Calculated properties

At the HSE06 level, Sr2BaBN3 (space group P4/mmm) shows a strong-absorption edge at α = 10 × 10⁴ cm⁻¹ of 2.708 eV, a reflectivity at 589 nm of 17.63 %, an optical constant n at 589 nm of 2.398, an extinction coefficient at 589 nm of 0.314, an optical constant n at 193 nm of 2.070 and an extinction coefficient at 193 nm of 0.759.
According to HSE06, Bi₃O₂S₄Sb (space group Cm) has a strong-absorption edge at α = 10 × 10⁴ cm⁻¹ of 2.567 eV, a reflectivity at 589 nm of 32.73 %, an optical constant n at 589 nm of 3.674, an extinction coefficient at 589 nm of 0.004, an optical constant n at 193 nm of 1.337 and an extinction coefficient at 193 nm of 2.058.
According to HSE06, Ba2SiGeN4 (space group I-4) has a strong-absorption edge at α = 10 × 10⁴ cm⁻¹ of 4.230 eV, a reflectivity at 589 nm of 15.51 %, an optical constant n at 589 nm of 2.300, an extinction coefficient at 589 nm of 0.000, an optical constant n at 193 nm of 2.684 and an extinction coefficient at 193 nm of 1.055.
At the r2SCAN level, NaGaO2 (space group I-42d) shows a strong-absorption edge at α = 10 × 10⁴ cm⁻¹ of 4.508 eV, a reflectivity at 589 nm of 7.446 %, an optical constant n at 589 nm of 1.751, an extinction coefficient at 589 nm of 0.000, an optical constant n at 193 nm of 1.650 and an extinction coefficient at 193 nm of 0.610.
According to TM, GeOs (space group P2₁3) has a strong-absorption edge at α = 10 × 10⁴ cm⁻¹ of 0.855 eV, a reflectivity at 589 nm of 51.02 %, an optical constant n at 589 nm of 4.695, an extinction coefficient at 589 nm of 2.430, an optical constant n at 193 nm of 2.870 and an extinction coefficient at 193 nm of 2.984.
According to r2SCAN+D3(BJ), HfSSe (space group P2₁/m) has a strong-absorption edge at α = 10 × 10⁴ cm⁻¹ of 2.004 eV, a reflectivity at 589 nm of 38.52 %, an optical constant n at 589 nm of 4.125, an extinction coefficient at 589 nm of 0.758, an optical constant n at 193 nm of 2.387 and an extinction coefficient at 193 nm of 1.821.
At the SCAN level, AgGaS₂ (space group I4/mcm) shows a strong-absorption edge at α = 10 × 10⁴ cm⁻¹ of 2.781 eV, a reflectivity at 589 nm of 24.31 %, an optical constant n at 193 nm of 2.229 and an extinction coefficient at 193 nm of 1.759. When AgGaS2 (chalcopyrite, I-42d) is measured, the refractive index is 2.4.
According to r2SCANh, ordered MgSn₀.₅Ge₁.₅O₃ (space group Cm) has a strong-absorption edge at α = 10 × 10⁴ cm⁻¹ of 3.244 eV, a reflectivity at 589 nm of 15.85 %, an optical constant n at 589 nm of 2.323, an extinction coefficient at 589 nm of 0.000, an optical constant n at 193 nm of 1.831 and an extinction coefficient at 193 nm of 1.222.
According to OFR2, pyrochlore Ge₂O₇Sc₂ has a strong-absorption edge at α = 10 × 10⁴ cm⁻¹ of 4.636 eV, a reflectivity at 589 nm of 14.67 %, an optical constant n at 589 nm of 2.241, an extinction coefficient at 589 nm of 0.000, an optical constant n at 193 nm of 2.299 and an extinction coefficient at 193 nm of 1.254. In the lab, Ge2O7Sc2 (C2/m) shows a refractive index of 1.847.
At the r2SCAN level, Sc2CrO6 (space group I-42m) shows a strong-absorption edge at α = 10 × 10⁴ cm⁻¹ of 2.699 eV, a reflectivity at 589 nm of 21.82 %, an optical constant n at 589 nm of 2.753, an extinction coefficient at 589 nm of 0.000, an optical constant n at 193 nm of 2.240 and an extinction coefficient at 193 nm of 0.920.
At the r2SCAN level, InO₃Sn (space group P3̄1m) shows a strong-absorption edge at α = 10 × 10⁴ cm⁻¹ of 3.080 eV, a reflectivity at 589 nm of 14.53 %, an optical constant n at 589 nm of 2.214, an extinction coefficient at 589 nm of 0.174, an optical constant n at 193 nm of 1.606 and an extinction coefficient at 193 nm of 0.729.
At the r2SCAN level, CuLaS₃Sr (space group Cmcm) shows a strong-absorption edge at α = 10 × 10⁴ cm⁻¹ of 3.123 eV, a reflectivity at 589 nm of 22.34 %, an optical constant n at 589 nm of 2.792, an extinction coefficient at 589 nm of 0.045, an optical constant n at 193 nm of 2.254 and an extinction coefficient at 193 nm of 1.611.
According to revTPSS, Cs₂LiSb (space group Cmcm) has a strong-absorption edge at α = 10 × 10⁴ cm⁻¹ of 1.824 eV, a reflectivity at 589 nm of 36.99 %, an optical constant n at 589 nm of 3.453, an extinction coefficient at 589 nm of 1.445, an optical constant n at 193 nm of 1.002 and an extinction coefficient at 193 nm of 0.844.
According to HSE06, Lu₄O₄Te₃ (space group C2/m) (remark: doubtful: the k-mesh, or the interpolation on it, may be too coarse) has a strong-absorption edge at α = 10 × 10⁴ cm⁻¹ of 1.183 eV, a reflectivity at 589 nm of 12.34 %, an optical constant n at 589 nm of 1.399 and an extinction coefficient at 589 nm of 0.793.
At the TASK level, ordered Ga₀.₅In₀.₅Sb₀.₅As₀.₅ (space group P1) shows a strong-absorption edge at α = 10 × 10⁴ cm⁻¹ of 1.969 eV, a reflectivity at 589 nm of 33.84 %, an optical constant n at 589 nm of 3.685, an extinction coefficient at 589 nm of 0.574, an optical constant n at 193 nm of 1.386 and an extinction coefficient at 193 nm of 2.435.
According to TASK, wolframite-type O₄ScTa (space group P2/c) has a strong-absorption edge at α = 10 × 10⁴ cm⁻¹ of 5.534 eV, a reflectivity at 589 nm of 12.50 %, an optical constant n at 589 nm of 2.094, an extinction coefficient at 589 nm of 0.000, an optical constant n at 193 nm of 2.867 and an extinction coefficient at 193 nm of 1.105.